Calculated properties

Q: What does r2SCAN give for W3Re5C8 [P-6m2] (remark: with spin-orbit coupling)?
A: The energy above the lowest-energy combination of other phases is 152 meV atom⁻¹.

Task: estimate the r2SCAN+rVV10 result for NaMgAlIrO6 [P312] (remark: with spin-orbit coupling).
Answer: energy above the lowest-energy combination of other phases 141 meV atom⁻¹

Task: estimate the r2SCAN result for CsMg(BF4)3 [R-3].
Answer: energy above the lowest-energy combination of other phases 0 meV atom⁻¹

Q: What does r2SCAN+rVV10 give for LiMgCdAlTe4 [I-4]?
A: The energy above the lowest-energy combination of other phases is 7 meV atom⁻¹.

Q: What does r2SCAN give for Y2MoN3 [C2/m]?
A: The energy above the lowest-energy combination of other phases is 128 meV atom⁻¹, the cohesive energy (E_coh) is 6.11 eV/atom and the DOS at E_F is 0.19 per eV per atom.

Task: estimate the r2SCAN result for CuSc2O4 [P2_1/c].
Answer: energy above the lowest-energy combination of other phases 52 meV atom⁻¹

Task: estimate the r2SCAN result for Zn4BeO5 [P2_1].
Answer: energy above the lowest-energy combination of other phases 25 meV atom⁻¹

Task: estimate the r2SCAN+rVV10 result for AgAuIn3AsTe4 [C2] (remark: with spin-orbit coupling).
Answer: energy above the lowest-energy combination of other phases 31 meV atom⁻¹

Task: estimate the r2SCAN+rVV10 result for PbMgCd4O2(OH)6F4 [Pm].
Answer: energy above the lowest-energy combination of other phases 12 meV atom⁻¹ and cohesive energy (E_coh) 3.79 eV/atom

Task: estimate the r2SCAN+U result for Ni3MoO6 [P4/nmm].
Answer: energy above the lowest-energy combination of other phases 289 meV atom⁻¹

Task: estimate the r2SCAN+rVV10 result for YNiTiS5 [P3].
Answer: energy above the lowest-energy combination of other phases 72 meV atom⁻¹ and DOS at E_F 0.13 per eV per atom

Q: What does r2SCAN+rVV10 give for Sc4Se5 [P-1]?
A: The energy above the lowest-energy combination of other phases is -3 meV atom⁻¹, the cohesive energy (E_coh) is 5.35 eV/atom and the DOS at E_F is 0.36 per eV per atom.

Task: estimate the r2SCAN result for NiPd11Tl4H3 [Pmmm].
Answer: energy above the lowest-energy combination of other phases 37 meV atom⁻¹ and DOS at E_F 0.19 per eV per atom

Q: What does r2SCAN give for Y8Si [C2/m]?
A: The energy above the lowest-energy combination of other phases is 47 meV atom⁻¹, the cohesive energy (E_coh) is 4.37 eV/atom and the DOS at E_F is 0.69 per eV per atom.

Q: What does r2SCAN give for RaCdO2 [I4/mcm]?
A: The energy above the lowest-energy combination of other phases is 100 meV atom⁻¹.

Task: estimate the r2SCAN+rVV10 result for YSn2TaN4 [P1].
Answer: energy above the lowest-energy combination of other phases 102 meV atom⁻¹